Calculated properties

| compound | symmetry | system | functional | result |
|---|---|---|---|---|
| monoclinic NiPtCo2 | C2/m | biaxially strained by +3.6% in the (001) plane | DFT (PBE) | net moment 1.13 μB/atom |
| cubic InAuLi2 | F-43m | - | DFT (PBEsol) | density of states within about 0.2 eV of the Fermi level 0.302 states/eV per atom; mean Fermi velocity 10.64 10⁵ m/s; Drude plasma energy (mean over directions) 7.471 eV; resistivity times mean free path, ρλ (mean over directions) 9.710 10⁻¹⁶ Ω m² |